Calculated properties

RbSbF6 (space group Fm-3m), in the unit cell of CsSbF6 / HLE16 / computed electronic band gap 5.80 eV
LaIrPt (space group Imma), in the unit cell of LaIrNi / PBEsol / electronic DOS in a window of about ±0.2 eV centered on the Fermi energy 0.607 states/eV per atom / Drude plasma energy ħω_p averaged over directions 3.991 eV / direction-averaged ρλ 13.47 10⁻¹⁶ Ω m²
LuCuO2 (space group P63/mmc), -0.5% equibiaxial strain in (10-10) / HSE06 / computed electronic band gap 3.96 eV
FrCdCl3 (space group Pm-3m), +1.5% shear strain between [110] and [001] / r2SCAN / static dielectric constant κ 9.8
CoB (space group Pnma), -0.8% equibiaxial strain in (001) / PBEsol (remark: without LO-TO splitting) / maximum zone-center phonon frequency (no LO-TO splitting) 741 cm⁻¹
CoTaO3 (space group R-3), in the unit cell of CoVO3 / r2SCAN / highest spin magnetic moment among all atomic sites 1.941 μ_B
K2LiP (space group R3m) / PET-OMat-S (machine-learned potential) (remark: doubtful: it relaxed to a cell whose proportions differ from the given one's by over 8%) / elastic tensor component C44 5.90 GPa / ν_VRH 0.191 / polycrystalline P-wave velocity 3.663 km s⁻¹ / speed of sound (shear waves, polycrystal) 2.263 km s⁻¹ / Debye temperature Θ_D from the average sound velocity 236.4 K
RuNi2Si3 (space group P4/mmm) / HISS / average volume per atom 11.2 A^3/atom
Al3As2Sb (space group P3m1), at a pressure of 4 GPa / PBEsol / average volume per atom 23.6 A^3/atom
Ga2In2As2PSb (space group P2) / LDA / computed electronic band gap 0.00 eV
In4GaAl3P8 (space group I-4m2) / r2SCAN / average electron effective mass 0.20 m_e
Mg3Au2Ag (space group P4/mmm) / r2SCAN / ρλ along the c-axis 10.61 10⁻¹⁶ Ω m²
cubic spinel Zn2SiO4 / PBEsol / computed electronic band gap 2.55 eV; vs experimental value: Zn2SiO4 (willemite, R-3): band gap = 5.4 eV
Ru2GeGa (space group P4/mmm) / HSE06 / electronic DOS in a window of about ±0.2 eV centered on the Fermi energy 0.178 states/eV per atom / Fermi velocity averaged over the Fermi surface 10.04 10⁵ m/s
CaO (space group P63/mmc) / r2SCAN / elastic tensor component C33 315.9 GPa / elastic tensor component C44 47.30 GPa / ν_VRH 0.253 / polycrystalline P-wave velocity 7.759 km s⁻¹ / speed of sound (shear waves, polycrystal) 4.465 km s⁻¹ / Debye temperature Θ_D from the average sound velocity 614.4 K; vs experimental value: CaO (lime, Fm-3m): Poisson's ratio = 0.21; CaO (rock salt, Fm-3m): longitudinal speed of sound = 8.211 km/s (single crystal, 298 K, Hill average from single-crystal constants, ultrasonic pulse), transverse speed of sound = 4.88 km/s (polycrystal), Debye temperature = 673 K (298 K, from elastic constants, Hill average, pulse ultrasonics)
Sr3Fe2O5 (space group Immm) / PBEsol (remark: doubtful) / arithmetic mean of the Voigt and Reuss shear moduli 68.23 GPa / VRH-averaged elastic modulus E 169.2 GPa / ν_VRH 0.240 / polycrystalline P-wave velocity 5.955 km s⁻¹ / speed of sound (shear waves, polycrystal) 3.483 km s⁻¹ / Debye temperature Θ_D from the average sound velocity 483.9 K